Compound, Case, Functional, Remark, "log10(equilibrium coverage) of the molecularly adsorbed species at 250 °C, as a fraction of sites and with reactions neglected"
clean Cu(111), "bis(ethylcyclopentadienyl)ruthenium adsorbed on a full inhibitor layer of butanethiol (bound by BuSH → C4H9S* + ½ H2; 6.1 per nm²), 1.48 nm² surface unit cell, gas-phase pressure of 10 Pa", transition-state theory on optB88-vdW//r²SCAN+rVV10, not checked against measurements; with estimated vibrations, -8.9
amorphous HfO2 with 6.7 OH/nm², "trimethylindium adsorbed, 1.19 nm² surface unit cell, gas-phase pressure of 10 Pa", transition-state theory on rev-vdW-DF2//r²SCAN+rVV10, not checked against measurements; one patch of a glass that a learned potential made, -5.8